Computed values

formula, space group, functional, volume-normalised absorption cross-section of a small spherical particle in water over 400–700 nm [μm²/μm³], volume-normalised absorption cross-section of a small spherical particle in water over 700–1350 nm [μm²/μm³]
Ba2AuGa3Al4, P-4m2, r2SCAN, 12, 5.9